First-principles data

Task: estimate the r2SCAN+rVV10 result for the (101) surface of SnZrS₃ in Pnma (top layer Sn, then S and S, from the bulk band edges).
Answer: electron affinity 4.02 eV

Task: estimate the HSE06 result for the (101) surface of InCu₂O₄ in I4₁/a (top layer O, then InO, from the bulk band edges).
Answer: electron affinity 5.23 eV

Q: What does HSE06 give for the (101̄0) surface of TiMn₂O₆ in P3̄1m (top layer half a layer of MnO₂, then half a layer of MnO₂ and TiO₂, from the bulk band edges)?
A: The electron affinity is 5.29 eV.

Task: estimate the HSE06 result for the (130) surface of Ba₃Sb₄ in Fdd2 (top layer Sb, then Sb and 3 Ba, from the bulk band edges).
Answer: electron affinity 3.17 eV

Task: estimate the HSE06 result for the (110) surface of cubic barium stannate (top layer half a layer of O, then BaSnO, from the bulk band edges).
Answer: electron affinity 5.04 eV
In experiments on BaSnO3 (Pm-3m), the electron affinity is 3.91 eV.

Task: estimate the HSE06 result for the (011) surface of C₅H₁₀N₇NaO₂ in P1̄ (top layer 2 H, then HO, from the bulk band edges).
Answer: electron affinity 0.89 eV

Q: What does r²SCAN give for the (112̄0) surface of VNbSrO₆ in P3 (top layer O, then O and O, from the bulk band edges)?
A: The electron affinity is 4.80 eV.

Task: estimate the r2SCAN+rVV10 result for the (211) surface of PrNaTe₂ in Fd3̄m (top layer half a layer of PrNaTe2, then PrNaTe2, from the bulk band edges) (remark: 4f levels left out).
Answer: electron affinity 3.66 eV